{"formula": "(0001) face of GaN with three quarters of its outermost gallium atoms bound to OH and the remainder to H2O", "case": "surface O atom (bonded to 2 H and Ga; donating 2 H bonds to O; level with the adsorbate-free surface's top heavy atom; one of 2 alike) beside the adsorbed product of the step O-H* + ZnEt2 → O-ZnEt* + C2H6, coverage 0.95 per nm²", "xc": "r²SCAN+rVV10", "remark": "the slab has an unscreened polarization field; the surface is metastable, as it has a lower form; the product may have lower forms", "smallest bond length d(O–H) [Å]": 1.00, "largest bond length d(O–H) [Å]": 1.03, "length of the O–Ga bond [Å]": 1.94, "shortest H···O distance as hydrogen-bond donor [Å]": 1.56}
{"formula": "hydroxylated (1-102) surface of α-Al2O3 with OH coverages of 4.1 nm⁻² (terminal) and 4.1 nm⁻² (bridging)", "case": "surface O atom (bonded to 2 H and Al; accepting an H bond from O, donating an H bond to O; 0.1 Å above the adsorbate-free surface's top heavy atom) beside reacted HCl (split into Cl (on Al) and H (on O)), coverage 0.82 per nm²", "xc": "r²SCAN+rVV10", "remark": "other products may be lower", "smallest bond length d(O–H) [Å]": 0.97, "largest bond length d(O–H) [Å]": 1.03, "length of the O–Al bond [Å]": 1.92, "accepted H-bond length (H···acceptor, O donor) [Å]": 2.29, "H···acceptor distance of the hydrogen bond donated to O [Å]": 1.52}